First-principles data

monoclinic ScBi$_{2}$AlO$_{6}$ (P2$_{1}$/c, No. 14) | vdW-DF3-opt1 | calculated widest gap near the Fermi level 2.689 eV | calculated gap between filled and empty levels 2.689 eV
PtSeTe (P3m1) | mBEEF | density of states within about 0.4 eV of the Fermi level 0.336 states/eV per atom
Ta2WVS8 (P-6m2), Bi substituting for Ta, 1 in 6 | r2SCAN+D3(BJ) (remark: doubtful) | net spin moment of the cell 4.824 μB
tetragonal CaAg$_{2}$Zn$_{2}$(100) surface (I4/mmm, No. 139), 4.1 Å film | PBEsol | work function 3.74 eV
orthorhombic molybdenum diphosphide (MoP$_{2}$) (Cmc2$_{1}$, No. 36), substitutional Ni impurity at the Mo site, 1 in 12 | r²SCAN | lattice constant a 3.129 Å | lattice constant b 11.26 Å | lattice constant c 5.013 Å | mean distance from the doped site to its 7 nearest neighbours 2.484 Å | change in volume per atom -0.301 %
orthorhombic SrCaHgP$_{2}$ (Cmc2$_{1}$, No. 36), substitutional Na impurity at the Sr site, 1 in 6 | r²SCAN | lattice constant a 4.227 Å | lattice constant b 16.93 Å | lattice constant c 6.917 Å | mean distance from the doped site to its 5 nearest neighbours 3.155 Å | change in volume per atom -0.417 %
tetragonal Ba$_{2}$FeBiO$_{6}$ (I4/mmm, No. 139) | HSE06 (remark: not the ground state) | largest spin moment on one atom 3.286 μB
hexagonal Pd$_{2}$AsTe(11$\bar{2}$0) surface (P$\bar{6}$m2, No. 187), 7.9 Å film | r²SCAN | work function 4.88 eV
cubic indium(III) nitride (InN) (F$\bar{4}$3m, No. 216) | HISS | calculated widest gap near the Fermi level 1.288 eV | calculated gap between filled and empty levels 1.288 eV [measured: band gap 0.61 eV (zincblende, direct)]
tetragonal MgPtAl$_{5}$ (P4/mmm, No. 123), neutral Mg antisite on the Pt site, 28-atom cell, from the pure elements | OFR2 (remark: doubtful: it includes the strain energy of another functional's geometry) | defect formation energy 4.30 eV
zinc-blende aluminum antimonide | HSE06 | calculated widest gap near the Fermi level 1.770 eV | calculated gap between filled and empty levels 1.770 eV [measured: band gap 1.63 eV (zincblende)]
trigonal Sc$_{5}$Sb$_{3}$S (P$\bar{3}$1m, No. 162), substitutional N impurity at the S site, 1 in 6 | r²SCAN | lattice constant a 8.417 Å | lattice constant c 6.203 Å | mean distance from the doped site to its 6 nearest neighbours 2.309 Å | change in volume per atom -0.697 %